Simulation summary

triclinic C11H21O2P (P-1, #2) by r2SCAN+SOC => magnitude of the valence-band spin splitting 0.00 meV, coefficient α of the SOC-induced valence-band spin splitting 0.00 eV Å, spin-orbit-induced spin splitting in the conduction band 0.00 meV, SOC-induced spin-splitting parameter α (conduction band) 0.00 eV Å
orthorhombic Ag2Te2O5 (Ima2, #46) by r2SCAN+SOC => magnitude of the valence-band spin splitting 6 meV, spin-orbit-induced spin splitting in the conduction band 7 meV
monoclinic Cs2KYBr6 (P21/c, #14) by r2SCAN+SOC => magnitude of the valence-band spin splitting 0.00 meV, coefficient α of the SOC-induced valence-band spin splitting 0.00 eV Å, spin-orbit-induced spin splitting in the conduction band 0.00 meV, SOC-induced spin-splitting parameter α (conduction band) 0.00 eV Å
triclinic Nb2P4O15 (P-1, #2) by r2SCAN+SOC => magnitude of the valence-band spin splitting 0.00 meV, coefficient α of the SOC-induced valence-band spin splitting 0.00 eV Å, spin-orbit-induced spin splitting in the conduction band 0.00 meV, SOC-induced spin-splitting parameter α (conduction band) 0.00 eV Å
C14H8S2 (P21/c) by r2SCAN+SOC => magnitude of the valence-band spin splitting 0.00 meV, coefficient α of the SOC-induced valence-band spin splitting 0.00 eV Å, spin-orbit-induced spin splitting in the conduction band 0.00 meV, SOC-induced spin-splitting parameter α (conduction band) 0.00 eV Å
orthorhombic SrSO4 (Cmcm, #63) by r2SCAN+SOC => magnitude of the valence-band spin splitting 0.00 meV, coefficient α of the SOC-induced valence-band spin splitting 0.00 eV Å, spin-orbit-induced spin splitting in the conduction band 0.00 meV, SOC-induced spin-splitting parameter α (conduction band) 0.00 eV Å
monoclinic RbBiSiS4 (P21/c, #14) by r2SCAN+SOC => magnitude of the valence-band spin splitting 0.00 meV, coefficient α of the SOC-induced valence-band spin splitting 0.00 eV Å, spin-orbit-induced spin splitting in the conduction band 0.00 meV, SOC-induced spin-splitting parameter α (conduction band) 0.00 eV Å
monoclinic NaAgV2O4F4 (P2/c, #13) by r2SCAN+SOC => magnitude of the valence-band spin splitting 0.00 meV, coefficient α of the SOC-induced valence-band spin splitting 0.00 eV Å, spin-orbit-induced spin splitting in the conduction band 0.00 meV, SOC-induced spin-splitting parameter α (conduction band) 0.00 eV Å
monoclinic KPbVO5 (C2/c, #15) by r2SCAN+SOC => magnitude of the valence-band spin splitting 0.00 meV, coefficient α of the SOC-induced valence-band spin splitting 0.00 eV Å, spin-orbit-induced spin splitting in the conduction band 0.00 meV, SOC-induced spin-splitting parameter α (conduction band) 0.00 eV Å
tetragonal Na2SnGeO5 (P4/nmm, #129) by r2SCAN+SOC => magnitude of the valence-band spin splitting 0.00 meV, coefficient α of the SOC-induced valence-band spin splitting 0.00 eV Å, spin-orbit-induced spin splitting in the conduction band 0.00 meV, SOC-induced spin-splitting parameter α (conduction band) 0.00 eV Å
monoclinic TiP2O7 (P21/c, #14) by r2SCAN+SOC => magnitude of the valence-band spin splitting 0.00 meV, coefficient α of the SOC-induced valence-band spin splitting 0.00 eV Å, spin-orbit-induced spin splitting in the conduction band 0.00 meV, SOC-induced spin-splitting parameter α (conduction band) 0.00 eV Å
orthorhombic Li2AlF5 (Cmcm, #63) by r2SCAN+SOC => magnitude of the valence-band spin splitting 0.00 meV, coefficient α of the SOC-induced valence-band spin splitting 0.00 eV Å, spin-orbit-induced spin splitting in the conduction band 0.00 meV, SOC-induced spin-splitting parameter α (conduction band) 0.00 eV Å
hexagonal Ag2Bi2Al2S3Cl8 (P-62c, #190) by r2SCAN+SOC => magnitude of the valence-band spin splitting 0.00 meV, spin-orbit-induced spin splitting in the conduction band 0.00 meV
trigonal LiHgPaCl6 (P-31c, #163) by r2SCAN+SOC => magnitude of the valence-band spin splitting 0.00 meV, coefficient α of the SOC-induced valence-band spin splitting 0.00 eV Å, spin-orbit-induced spin splitting in the conduction band 0.00 meV, SOC-induced spin-splitting parameter α (conduction band) 0.00 eV Å
orthorhombic ordered Cs0.5Rb0.5Au (Amm2, #38) by r2SCAN+SOC => magnitude of the valence-band spin splitting 88 meV, spin-orbit-induced spin splitting in the conduction band 35 meV
monoclinic C15H14INO (P21, #4) by r2SCAN+SOC => magnitude of the valence-band spin splitting 5 meV, spin-orbit-induced spin splitting in the conduction band 4 meV
tetragonal Bi2PoO4Se (P4/mmm, #123) by r2SCAN+SOC => magnitude of the valence-band spin splitting 0.00 meV, coefficient α of the SOC-induced valence-band spin splitting 0.00 eV Å, spin-orbit-induced spin splitting in the conduction band 0.00 meV, SOC-induced spin-splitting parameter α (conduction band) 0.00 eV Å
monoclinic C12H15Cl2NO2S (Cc, #9) by r2SCAN+SOC => magnitude of the valence-band spin splitting 2 meV, spin-orbit-induced spin splitting in the conduction band 0.00 meV
monoclinic Sr3USc2P6 (C2/m, #12) by r2SCAN+SOC => magnitude of the valence-band spin splitting 0.00 meV, coefficient α of the SOC-induced valence-band spin splitting 0.00 eV Å, spin-orbit-induced spin splitting in the conduction band 0.00 meV, SOC-induced spin-splitting parameter α (conduction band) 0.00 eV Å
monoclinic C2H8N10 (P21/c, #14) by r2SCAN+SOC => magnitude of the valence-band spin splitting 0.00 meV, coefficient α of the SOC-induced valence-band spin splitting 0.00 eV Å, spin-orbit-induced spin splitting in the conduction band 0.00 meV, SOC-induced spin-splitting parameter α (conduction band) 0.00 eV Å
triclinic C36H20N10O10Pb2 (P-1, #2) by r2SCAN+SOC => magnitude of the valence-band spin splitting 0.00 meV, coefficient α of the SOC-induced valence-band spin splitting 0.00 eV Å, spin-orbit-induced spin splitting in the conduction band 0.00 meV, SOC-induced spin-splitting parameter α (conduction band) 0.00 eV Å
monoclinic Ca6AsP2I3 (C2/m, #12) by r2SCAN+SOC => magnitude of the valence-band spin splitting 0.00 meV, coefficient α of the SOC-induced valence-band spin splitting 0.00 eV Å, spin-orbit-induced spin splitting in the conduction band 0.00 meV, SOC-induced spin-splitting parameter α (conduction band) 0.00 eV Å
orthorhombic CsZn2HP2O8 (Cmce, #64) by r2SCAN+SOC => magnitude of the valence-band spin splitting 0.00 meV, coefficient α of the SOC-induced valence-band spin splitting 0.00 eV Å, spin-orbit-induced spin splitting in the conduction band 0.00 meV, SOC-induced spin-splitting parameter α (conduction band) 0.00 eV Å
PbYF5 (C2/c) by r2SCAN+SOC => magnitude of the valence-band spin splitting 0.00 meV, coefficient α of the SOC-induced valence-band spin splitting 0.00 eV Å, spin-orbit-induced spin splitting in the conduction band 0.00 meV, SOC-induced spin-splitting parameter α (conduction band) 0.00 eV Å
tetragonal CaAu2Br8 (I422, #97) by r2SCAN+SOC => magnitude of the valence-band spin splitting 8 meV, coefficient α of the SOC-induced valence-band spin splitting 0.10 eV Å, spin-orbit-induced spin splitting in the conduction band 0.00 meV
orthorhombic KMoO2(PO4) (Fddd, #70) by r2SCAN+SOC => magnitude of the valence-band spin splitting 0.00 meV, coefficient α of the SOC-induced valence-band spin splitting 0.00 eV Å, spin-orbit-induced spin splitting in the conduction band 0.00 meV, SOC-induced spin-splitting parameter α (conduction band) 0.00 eV Å
tetragonal K4AgBr5 (I4, #79) by r2SCAN+SOC => magnitude of the valence-band spin splitting 0.00 meV, spin-orbit-induced spin splitting in the conduction band 0.00 meV
normal spinel Mg2TiO4 by r2SCAN+SOC => magnitude of the valence-band spin splitting 0.00 meV, coefficient α of the SOC-induced valence-band spin splitting 0.00 eV Å, spin-orbit-induced spin splitting in the conduction band 0.00 meV, SOC-induced spin-splitting parameter α (conduction band) 0.00 eV Å
Pb4SeCl6 (Cm) by r2SCAN+SOC => magnitude of the valence-band spin splitting 120 meV, spin-orbit-induced spin splitting in the conduction band 15 meV, SOC-induced spin-splitting parameter α (conduction band) 0.30 eV Å
orthorhombic CaBi2O5 (Pbca, #61) by r2SCAN+SOC => magnitude of the valence-band spin splitting 0.00 meV, coefficient α of the SOC-induced valence-band spin splitting 0.00 eV Å, spin-orbit-induced spin splitting in the conduction band 0.00 meV, SOC-induced spin-splitting parameter α (conduction band) 0.00 eV Å
Na5AlO4 (Pmmn) by r2SCAN+SOC => magnitude of the valence-band spin splitting 0.00 meV, coefficient α of the SOC-induced valence-band spin splitting 0.00 eV Å, spin-orbit-induced spin splitting in the conduction band 0.00 meV, SOC-induced spin-splitting parameter α (conduction band) 0.00 eV Å
orthorhombic K2BC3N3 (Fdd2, #43) by r2SCAN+SOC => magnitude of the valence-band spin splitting 0.00 meV, spin-orbit-induced spin splitting in the conduction band 0.00 meV